Calculated properties

Calculations on CuF6MgSr [P-31c] with r2SCAN yield an ab-plane effective electron mass of 37 m₀.